Computed values

Within DFT-r2SCAN, CaLa₆Mg₅ (Cmmm) is found to have a real permittivity ε′ at 633 nm of -10 and an imaginary permittivity ε″ at 633 nm of 17.
Within DFT-r2SCAN, CaZn6Ge2 (P4/mmm) is found to have a real permittivity ε′ at 633 nm of -5.3 and an imaginary permittivity ε″ at 633 nm of 27.
Within DFT-r2SCAN, BaPtGa₄ (Cmcm) is found to have a real permittivity ε′ at 633 nm of -14 and an imaginary permittivity ε″ at 633 nm of 20.
Y2Ru2Al (Cmce) was studied in DFT-r2SCAN, where its real permittivity ε′ at 633 nm equals -1.5 and its imaginary permittivity ε″ at 633 nm equals 19.
Within DFT-r2SCAN, Sr3Ir2Zn4 (C2/m) is found to have a real permittivity ε′ at 633 nm of -3.5 and an imaginary permittivity ε″ at 633 nm of 15.
YAgAu₄Al₂ (R3̄m) was studied in DFT-r2SCAN, where its real permittivity ε′ at 633 nm equals -13 and its imaginary permittivity ε″ at 633 nm equals 11.
Within DFT-r2SCAN, Rh₄CuGa₃ (R3̄m) is found to have a real permittivity ε′ at 633 nm of 1.3 and an imaginary permittivity ε″ at 633 nm of 17.
Within r2SCAN+rVV10, Y₄InTe₂Se (P2/m) is found to have a real permittivity ε′ at 633 nm of 2.2 and an imaginary permittivity ε″ at 633 nm of 9.3.
Ba3Mg2Ag7 (R-3m) was studied in DFT-r2SCAN, where its real permittivity ε′ at 633 nm equals -14 and its imaginary permittivity ε″ at 633 nm equals 13.
Within DFT-r2SCAN, TaRuOsAl (F4̄3m) is found to have a real permittivity ε′ at 633 nm of 30 and an imaginary permittivity ε″ at 633 nm of 16.
Within DFT-r2SCAN, NbMo7 (P4/mmm) is found to have a real permittivity ε′ at 633 nm of -1.3 and an imaginary permittivity ε″ at 633 nm of 31.
Y₂AcS₄ (Cmcm) was studied in DFT-r2SCAN, where its real permittivity ε′ at 633 nm equals 2.8 and its imaginary permittivity ε″ at 633 nm equals 1.1.
Within DFT-r2SCAN, Hf₅S₈ (C2/m) is found to have a real permittivity ε′ at 633 nm of 0.62 and an imaginary permittivity ε″ at 633 nm of 4.2.
NdPd₂Ge (Pnma) was studied in DFT-r2SCAN, where its real permittivity ε′ at 633 nm equals -0.19 and its imaginary permittivity ε″ at 633 nm equals 23.
Within DFT-r2SCAN, Sc₆Si₂Te₃Se (C2/m) is found to have a real permittivity ε′ at 633 nm of 4.3 and an imaginary permittivity ε″ at 633 nm of 12.
La₂CdSi₂ (P4/mbm) was studied in DFT-r2SCAN, where its real permittivity ε′ at 633 nm equals 6.6 and its imaginary permittivity ε″ at 633 nm equals 22.
Sc₂Ni₅AlB₂ (P4/mbm) was studied in DFT-r2SCAN, where its real permittivity ε′ at 633 nm equals 0.24 and its imaginary permittivity ε″ at 633 nm equals 11.
Within DFT-r2SCAN, FeIrGa (P6̄2m) is found to have a real permittivity ε′ at 633 nm of 0.35 and an imaginary permittivity ε″ at 633 nm of 26.
La₂Pd₃Au (Fmmm) was studied in DFT-r2SCAN, where its real permittivity ε′ at 633 nm equals 4.9 and its imaginary permittivity ε″ at 633 nm equals 16.
Within DFT-r2SCAN, CuAu₃Zn₂ (Cmmm) is found to have a real permittivity ε′ at 633 nm of -15 and an imaginary permittivity ε″ at 633 nm of 3.3.
Within DFT-r2SCAN, LaPd₃B (P4mm) is found to have a real permittivity ε′ at 633 nm of -0.56 and an imaginary permittivity ε″ at 633 nm of 19.
Within DFT-r2SCAN, Hf₂Pd₃CuAl₂ (P3m1) is found to have a real permittivity ε′ at 633 nm of 6.5 and an imaginary permittivity ε″ at 633 nm of 10.
Within DFT-r2SCAN, Mn₅PdS₈ (F4̄3m) is found to have a real permittivity ε′ at 633 nm of 5.1 and an imaginary permittivity ε″ at 633 nm of 8.2.
Within DFT-r2SCAN, Ti₁₀Ga₃As₃ (P6̄2m) is found to have a real permittivity ε′ at 633 nm of 2.0 and an imaginary permittivity ε″ at 633 nm of 23.
Within r2SCAN+rVV10, Sr6PS2Br3 (C2/m) is found to have a real permittivity ε′ at 633 nm of 1.3 and an imaginary permittivity ε″ at 633 nm of 0.43.
Within DFT-r2SCAN, BiMgO₃ (Pnma) is found to have a real permittivity ε′ at 633 nm of 6.6 and an imaginary permittivity ε″ at 633 nm of 1.9.
Within DFT-r2SCAN, Ca2Pd3Sn2 (R3m) is found to have a real permittivity ε′ at 633 nm of 0.51 and an imaginary permittivity ε″ at 633 nm of 8.2.
Within DFT-r2SCAN, CaIn4 (Imma) is found to have a real permittivity ε′ at 633 nm of -28 and an imaginary permittivity ε″ at 633 nm of 17.
Within DFT-r2SCAN, CaAu2In5 (Immm) is found to have a real permittivity ε′ at 633 nm of -20 and an imaginary permittivity ε″ at 633 nm of 30.
Within DFT-r2SCAN, LaRh₄Zn₈ (I4/mmm) is found to have a real permittivity ε′ at 633 nm of -3.5 and an imaginary permittivity ε″ at 633 nm of 13.
LaY₂PdPt₂Sn₃ (Amm2) was studied in DFT-r2SCAN, where its real permittivity ε′ at 633 nm equals -0.81 and its imaginary permittivity ε″ at 633 nm equals 23.
Within DFT-r2SCAN, La₄In₅Ge₂ (P2/m) is found to have a real permittivity ε′ at 633 nm of -1.2 and an imaginary permittivity ε″ at 633 nm of 19.